Computed values

Al3VO6 in R3, temperature: 300, grain: 20; Boltzmann equation in r2SCAN+U; r2SCAN+U BTE mode-averaged phonon linewidth normalized by frequency at 300 K: 1.05 %; relative contribution of phonon coherences to the lattice thermal conductivity at 300 K (BTE, r2SCAN+U): 2.85 %
MgMn(CO3)2 in R-3, temperature: 300; Boltzmann equation in r2SCAN+U; r2SCAN+U BTE mode-averaged phonon linewidth normalized by frequency at 300 K: 1.38 %; relative contribution of phonon coherences to the lattice thermal conductivity at 300 K (BTE, r2SCAN+U): 3.73 %
HfVO3 in R3c, temperature: 300; Boltzmann equation in r2SCAN+U; r2SCAN+U BTE mode-averaged phonon linewidth normalized by frequency at 300 K: 1.20 %; relative contribution of phonon coherences to the lattice thermal conductivity at 300 K (BTE, r2SCAN+U): 1.00 %
CaCuPt2O6 in Cmmm, temperature: 300; Boltzmann equation in r2SCAN+U; r2SCAN+U BTE mode-averaged phonon linewidth normalized by frequency at 300 K: 0.70 %; relative contribution of phonon coherences to the lattice thermal conductivity at 300 K (BTE, r2SCAN+U): 0.00 %
ilmenite-type NiMnO3, temperature: 300; Boltzmann equation in r2SCAN+U; r2SCAN+U BTE mode-averaged phonon linewidth normalized by frequency at 300 K: 0.79 %; relative contribution of phonon coherences to the lattice thermal conductivity at 300 K (BTE, r2SCAN+U): 0.97 %
K2Cu3(SeO3)4 in P-1, temperature: 300; Boltzmann equation in r2SCAN+U; r2SCAN+U BTE mode-averaged phonon linewidth normalized by frequency at 300 K: 5.20 %; relative contribution of phonon coherences to the lattice thermal conductivity at 300 K (BTE, r2SCAN+U): 35.00 %
Mg11NiO12 in P4/mmm; Boltzmann equation in r2SCAN+U; r2SCAN+U BTE mode-averaged phonon linewidth normalized by frequency at 300 K: 0.77 %
CrWO4 in Cmmm, temperature: 300; Boltzmann equation in r2SCAN+U; r2SCAN+U BTE mode-averaged phonon linewidth normalized by frequency at 300 K: 0.90 %; relative contribution of phonon coherences to the lattice thermal conductivity at 300 K (BTE, r2SCAN+U): 0.00 %
CrGeAsO6 in P4_2nm, temperature: 300; Boltzmann equation in r2SCAN+U; r2SCAN+U BTE mode-averaged phonon linewidth normalized by frequency at 300 K: 0.73 %; relative contribution of phonon coherences to the lattice thermal conductivity at 300 K (BTE, r2SCAN+U): 1.29 %
MnAlBO4 in Pnma, temperature: 300; Boltzmann equation in r2SCAN+U; r2SCAN+U BTE mode-averaged phonon linewidth normalized by frequency at 300 K: 1.56 %; relative contribution of phonon coherences to the lattice thermal conductivity at 300 K (BTE, r2SCAN+U): 5.54 %
Cu2Pd3O5 in Cccm, temperature: 300; Boltzmann equation in r2SCAN+U; r2SCAN+U BTE mode-averaged phonon linewidth normalized by frequency at 300 K: 0.50 %; relative contribution of phonon coherences to the lattice thermal conductivity at 300 K (BTE, r2SCAN+U): 2.00 %
MgNiO2 in Fd-3m, temperature: 300; Boltzmann equation in r2SCAN+U; r2SCAN+U BTE mode-averaged phonon linewidth normalized by frequency at 300 K: 1.11 %
Mg4NiO5 in R-3m, temperature: 300; Boltzmann equation in r2SCAN+U; r2SCAN+U BTE mode-averaged phonon linewidth normalized by frequency at 300 K: 0.88 %
GaMoO3 in P6_3/mmc, temperature: 300; Boltzmann equation in r2SCAN+U; r2SCAN+U BTE mode-averaged phonon linewidth normalized by frequency at 300 K: 0.85 %; relative contribution of phonon coherences to the lattice thermal conductivity at 300 K (BTE, r2SCAN+U): 0.53 %
MgMnAl2O6 in R3, temperature: 300; Boltzmann equation in r2SCAN+U; r2SCAN+U BTE mode-averaged phonon linewidth normalized by frequency at 300 K: 0.78 %; relative contribution of phonon coherences to the lattice thermal conductivity at 300 K (BTE, r2SCAN+U): 1.54 %
K3Ni2O4 in Cmcm, temperature: 300; Boltzmann equation in r2SCAN+U; r2SCAN+U BTE mode-averaged phonon linewidth normalized by frequency at 300 K: 2.63 %; relative contribution of phonon coherences to the lattice thermal conductivity at 300 K (BTE, r2SCAN+U): 12.89 %
Fe2OF3 in Amm2, temperature: 300, grain: 50; Boltzmann equation in r2SCAN+U; r2SCAN+U BTE mode-averaged phonon linewidth normalized by frequency at 300 K: 3.07 %; relative contribution of phonon coherences to the lattice thermal conductivity at 300 K (BTE, r2SCAN+U): 6.43 %
3R-copper scandium oxide, temperature: 300; Boltzmann equation in r2SCAN+U; r2SCAN+U BTE mode-averaged phonon linewidth normalized by frequency at 300 K: 1.55 %; relative contribution of phonon coherences to the lattice thermal conductivity at 300 K (BTE, r2SCAN+U): 0.60 %
NiGa2O4 in Imma, temperature: 300; Boltzmann equation in r2SCAN+U+rVV10; r2SCAN+U BTE mode-averaged phonon linewidth normalized by frequency at 300 K: 0.97 %; relative contribution of phonon coherences to the lattice thermal conductivity at 300 K (BTE, r2SCAN+U): 1.11 %
TlCuO in I-4m2, temperature: 300; Boltzmann equation in r2SCAN+U; r2SCAN+U BTE mode-averaged phonon linewidth normalized by frequency at 300 K: 9.00 %
NiCr2O7 in P63/m, temperature: 300; Boltzmann equation in r2SCAN+U; r2SCAN+U BTE mode-averaged phonon linewidth normalized by frequency at 300 K: 4.18 %; relative contribution of phonon coherences to the lattice thermal conductivity at 300 K (BTE, r2SCAN+U): 14.06 %
Mg7NiO8 in P4/mmm; Boltzmann equation in r2SCAN+U; r2SCAN+U BTE mode-averaged phonon linewidth normalized by frequency at 300 K: 0.80 %
Cu4O3 in I41/amd, temperature: 300; Boltzmann equation in r2SCAN+U; r2SCAN+U BTE mode-averaged phonon linewidth normalized by frequency at 300 K: 1.03 %; relative contribution of phonon coherences to the lattice thermal conductivity at 300 K (BTE, r2SCAN+U): 2.77 %
copper(I) sulfate (Cu2SO4) in Fddd, temperature: 300; Boltzmann equation in r2SCAN+U; r2SCAN+U BTE mode-averaged phonon linewidth normalized by frequency at 300 K: 18.13 %
CdMn3In8O16 in P-4m2, temperature: 300, grain: 50; Boltzmann equation in r2SCAN+U; r2SCAN+U BTE mode-averaged phonon linewidth normalized by frequency at 300 K: 1.46 %; relative contribution of phonon coherences to the lattice thermal conductivity at 300 K (BTE, r2SCAN+U): 3.12 %
Mg6Ni3Mn2O12 in C2, temperature: 300; Boltzmann equation in r2SCAN+U; r2SCAN+U BTE mode-averaged phonon linewidth normalized by frequency at 300 K: 1.52 %; relative contribution of phonon coherences to the lattice thermal conductivity at 300 K (BTE, r2SCAN+U): 8.15 %
Ge2VO6 in P4_2/mnm, temperature: 300; Boltzmann equation in r2SCAN+U; r2SCAN+U BTE mode-averaged phonon linewidth normalized by frequency at 300 K: 1.08 %; relative contribution of phonon coherences to the lattice thermal conductivity at 300 K (BTE, r2SCAN+U): 2.48 %
spinel MnIn2O4, temperature: 300, grain: 50; Boltzmann equation in r2SCAN+U; r2SCAN+U BTE mode-averaged phonon linewidth normalized by frequency at 300 K: 1.41 %; relative contribution of phonon coherences to the lattice thermal conductivity at 300 K (BTE, r2SCAN+U): 2.00 %
AlMo(BO3)2 in R-3, temperature: 300, grain: 20; Boltzmann equation in r2SCAN+U; r2SCAN+U BTE mode-averaged phonon linewidth normalized by frequency at 300 K: 0.59 %; relative contribution of phonon coherences to the lattice thermal conductivity at 300 K (BTE, r2SCAN+U): 0.85 %
calcite-type iron borate, temperature: 300, grain: 20; Boltzmann equation in r2SCAN+U; r2SCAN+U BTE mode-averaged phonon linewidth normalized by frequency at 300 K: 1.02 %; relative contribution of phonon coherences to the lattice thermal conductivity at 300 K (BTE, r2SCAN+U): 1.86 %
CdCl2-type manganese(II) chloride, temperature: 300; Boltzmann equation in r2SCAN+U+rVV10; r2SCAN+U BTE mode-averaged phonon linewidth normalized by frequency at 300 K: 3.10 %; relative contribution of phonon coherences to the lattice thermal conductivity at 300 K (BTE, r2SCAN+U): 3.00 %
LiNiCr(PO4)2 in Cm, temperature: 300; Boltzmann equation in r2SCAN+U; r2SCAN+U BTE mode-averaged phonon linewidth normalized by frequency at 300 K: 1.74 %; relative contribution of phonon coherences to the lattice thermal conductivity at 300 K (BTE, r2SCAN+U): 3.60 %